Computed values

ScPb2BiO6 [Imm2, #44]
functional: DFT (PBE)
density: 8.419 g/cm³
mean distance to the nearest neighbour: 2.126 Å
lattice constant a: 5.932 Å
lattice constant b: 8.355 Å
lattice constant c: 6.084 Å
mean distance from the Bi site to its 6 nearest neighbours: 2.121 Å

InLiO [Pmmm, #47], at 9 GPa
functional: DFT (PBEsol)
density: 6.350 g/cm³
mean distance to the nearest neighbour: 2.082 Å
mean distance from the Li site to its 2 nearest neighbours: 2.028 Å